Calculated properties

When Na2H2P2O7 [Fddd] is calculated with r2SCAN (remark: has imaginary modes), the most imaginary phonon frequency is -684 cm-1 and the highest phonon frequency is 1500 cm-1.
When electrons in Ba2YTaO6 [Fm-3m] is calculated with r2SCAN + SOC, the Seebeck coefficient at 600 K (doping 1e+18 per cm³) is -675 μV/K, the Seebeck coefficient at 600 K (doping 1e+19 per cm³) is -478 μV/K, the Seebeck coefficient at 600 K (doping 1e+20 per cm³) is -287 μV/K and the Seebeck coefficient at 600 K (doping 1e+21 per cm³) is -126 μV/K.
When LaNiC$_{2}$ [Amm2, no. 38] is calculated with r2SCAN, the electron phonon coupling lambda is 0.77, the three lowest branches share of lambda is 34 %, the superconducting temperature is 10 K, the superconducting temperature anisotropic is 11 K, the superconducting temperature by McMillan's formula is 11 K and the superconducting temperature by Allen and Dynes formula is 12 K. Experimentally, it has a superconducting temperature of 2.75 K (CeNiC2 type).
We ran r2SCAN on MgIn$_{2}$N$_{2}$ [R-3m, no. 166] and found that its percent change of axes for 1 percent of volume (a) is 0.34 and its percent change of axes for 1 percent of volume (c) is 0.33.
When CaAl$_{9}$ZrO$_{15}$(BO$_{3}$) [P6$_{3}$/m, no. 176] is calculated with r2SCAN, the highest polar longitudinal frequency is 1355 cm-1.
We ran r2SCAN on La2EuS4 [I-42d] (at 600 K) and found that its median free path (heat carriers) is 16 nm, its median speed (heat carriers) is 2.3 km/s and its median lifetime (heat carriers) is 6.9 ps.
When Ba$_{2}$ZnTeO$_{6}$ [Fm-3m, no. 225] is calculated with r2SCAN + SOC, the undoped Seebeck coefficient with scattering by density of states (900 K) is -808 μV/K.
We ran r2SCAN on Nd$_{3}$AgSiS$_{7}$ [P6$_{3}$, no. 173] and found that its isochoric specific heat at 298 K is 0.340 J/(g K).
We ran r2SCAN+rVV10 on AgInGeSe$_{4}$ [I-4, no. 82] and found that its rms displacement along one axis at 298 K (Ag) is 0.156 Å, its rms displacement along one axis at 298 K (In) is 0.121 Å, its rms displacement along one axis at 298 K (Ge) is 0.104 Å and its rms displacement along one axis at 298 K (Se) is 0.116 Å.
We ran r2SCAN + SOC on CB electrons in YCuSeS [P3m1, no. 156] and found that its Seebeck coefficient at 900 K (doping 1e+18 per cm³) is -789 μV/K, its Seebeck coefficient at 900 K (doping 1e+19 per cm³) is -593 μV/K, its Seebeck coefficient at 900 K (doping 1e+20 per cm³) is -395 μV/K and its Seebeck coefficient at 900 K (doping 1e+21 per cm³) is -199 μV/K.
When holes in Cu$_{2}$BeGeTe$_{4}$ [I-4, no. 82] is calculated with HSE06 + SOC, the Seebeck coefficient at 600 K (doping 1e+18 per cm³) is 465 μV/K, the Seebeck coefficient at 600 K (doping 1e+19 per cm³) is 320 μV/K, the Seebeck coefficient at 600 K (doping 1e+20 per cm³) is 154 μV/K and the Seebeck coefficient at 600 K (doping 1e+21 per cm³) is 58 μV/K.
We ran r2SCAN+U and HSE06 on LiCrP$_{2}$O$_{7}$ [P2$_{1}$, no. 4] and found that its elastic constant (C44) is 70.6 GPa, its elastic constant (C55) is 49.1 GPa, its elastic constant (C66) is 78.2 GPa, its elastic constant (C15) is -29.0 GPa, its elastic constant (C25) is -26.0 GPa and its elastic constant (C35) is -24.9 GPa.
We ran r2SCAN + SOC on holes in GaAlN2 [P3m1] and found that its highest power factor over relaxation time (300 K) is 13 ×10¹⁰ W/(m K² s), its highest power factor over relaxation time (600 K) is 41 ×10¹⁰ W/(m K² s) and its highest power factor over relaxation time (900 K) is 67 ×10¹⁰ W/(m K² s).
We ran r2SCAN on wurtzite BeS [P63mc] and found that its strongest infrared line is 566 cm-1, its strongest infrared line's intensity is 723 km/mol, its total infrared intensity is 1128 km/mol and its highest polar longitudinal frequency is 671 cm-1.
When Ag2CuTaTe4 [P-42m] (at 600 K) is calculated with r2SCAN+rVV10, the frequency below which heat is carried in 100 nm grains (50%) is 25 cm-1 and the frequency below which heat is carried in 100 nm grains (90%) is 49 cm-1.
We ran HSE06 + SOC on BaTe$_{2}$ [I4/mcm, no. 140] and found that its undoped conductivity over relaxation time (a, 600 K) is 0.00041 ×10¹⁸ per Ω m s, its undoped conductivity over relaxation time (a, 900 K) is 0.024 ×10¹⁸ per Ω m s, its undoped conductivity over relaxation time (c, 600 K) is 7.2e-05 ×10¹⁸ per Ω m s and its undoped conductivity over relaxation time (c, 900 K) is 0.0037 ×10¹⁸ per Ω m s.